Q: What does r²SCAN give for Ba1 Sn1 Sr1 (Pnma, no. 62)?
A: The size of the Sr NMR quadrupolar coupling C$_{Q}$ is 15.5 MHz, the maximum strontium nuclear quadrupole resonance (NQR) frequency is 2.57 MHz, the EFG V$_{zz}$ (Sn) is 1.89 ×10²¹ V/m² and the quadrupole asymmetry parameter for tin is 0.77.

Task: estimate the r²SCAN result for Ag1 F4 Fr1 (Immm, no. 71).
Answer: electron effective mass along b 1.1 m₀

Task: estimate the r2SCAN+rVV10 shifted to the HSE06 gap result for Br12 Hg1 La7 (R$\bar{3}$, no. 148).
Answer: refractive index perpendicular to the c axis at 589 nm 1.77 and index of refraction along c at a wavelength of 589 nm 1.50

Task: estimate the r²SCAN result for Am1 Li1 O4 Si1 (P2$_{1}$/c, no. 14).
Answer: average Bader charge of Li 0.90 e, average Bader charge of Am 2.14 e, average Bader charge of Si 3.30 e and average Bader charge of O -1.59 e

Q: What does r2SCAN+U+rVV10 give for Cr1 I6 Tl4 (P4/mnc, no. 128)?
A: The in-plane (ab) electron effective mass is 1.3 m₀ and the effective electron mass in the c direction is 0.56 m₀.

Task: estimate the r2SCAN+rVV10 result for Au1 La1 S1 Se2 Sr1 (Cmcm, no. 63).
Answer: band center ε_4p − E$_{VBM}$ of occupied Se states -2.13 eV, electron occupation of the 3p subshell per sulfur atom 4.9 and band center ε_3p − E$_{VBM}$ of occupied S states -2.96 eV

Q: What does r²SCAN give for Gd3 Na1 O14 Sb2 Ti2 (C2/m, no. 12)?
A: The paramagnetic Curie–Weiss temperature is -12 K.

Task: estimate the r²SCAN result for F6 Na3 Sb1 (P2$_{1}$/c, no. 14).
Answer: average Bader charge of Na 0.91 e, average Bader charge of Sb 2.24 e and average Bader charge of F -0.83 e